formula, system, method, remark, a-axis soft-mode frequency [cm^-1], frequency of the soft mode polarized along b [cm^-1], soft phonon frequency for polarization along c [cm^-1], relative weight of the soft mode in the phonon part of the permittivity (E ∥ a), ratio of the soft-mode dielectric strength to the ionic permittivity along b, "soft-mode fraction of the ionic dielectric tensor component ε_ion,cc"
perovskite-phase SrTiO3 with Ba occupying 3 of the Sr sites in 4 formula units, "lowest arrangement found, (110) film clamped to the lattice of SrRuO3, space group Pmm2, pseudocubic axes a ≤ b", DFT (LDA), "the same calculation in r2SCAN+rVV10 missed its lab check; for one orientation of the dopants; the cell is polar, so this may be a frozen ferroelectric's response; r2SCAN+rVV10 missed a lab check of how strain shifts anatase's soft mode; omits the quantum motion that keeps real SrTiO3 non-polar", 164, 164, 110, 0.18, 0.18, 0.16
TiO2 in the anatase structure with Ti-site substitution of 1 Hf per 8 f.u., "film orientation: (001), biaxial strain: -2%, space group: P-4, axes: ideal anatase cell with a ≤ b", DFT (LDA), the same calculation in r2SCAN+rVV10 missed its lab check; r2SCAN+rVV10 missed a lab check of how strain shifts anatase's soft mode, 255, 255, 302, 0.51, 0.51, 0.34
rutile TiO2 with 1 Y for Ti and 1 F for O in 8 formula units, "lowest arrangement found, stress-free, space group Cm, the ideal rutile cell's axes a ≤ b", DFT (LDA), the same calculation in r2SCAN+rVV10 missed its lab check; undoped rutile TiO2 comes out much too soft, 187, 187, 118, 0.50, 0.50, 0.20
anatase TiO2 with 3 Ti replaced by Ga plus 1 Ga interstitial per 16 f.u., "lowest-energy config. found, stress σ = 0, s.g. P1, ideal anatase axes a ≤ b", DFT (LDA), the same calculation in r2SCAN+rVV10 missed its lab check, 256, 242, 311, 0.37, 0.17, 0.15